DFT results

Formula  Space group  Functional  Result
Th9PuO20  P-1  r²SCAN+U  magnetisation 0.11 T
Sc₃Rh₂Si₂  Pbcm  DFT-r2SCAN  magnetisation 0.035 T; spin polarisation at Fermi level 1 %
ThV₂O₆  C2/m  r²SCAN+U  magnetisation 0.21 T
Hf₂FePt  P4/mmm  DFT-r2SCAN  magnetisation 0.18 T; spin polarisation at Fermi level 20 %
Y3UO7  Cmcm  r²SCAN+U  magnetisation 0.075 T
Rb₄PdO₄  C2/m  DFT-r2SCAN  magnetisation 0.12 T; spin polarisation at Fermi level -100 %
AgMnAtO6  P312  DFT-r2SCAN  magnetisation 0.30 T; spin polarisation at Fermi level -16 %
WFeRh₂  I4/mmm  DFT-r2SCAN  magnetisation 0.60 T; spin polarisation at Fermi level -27 %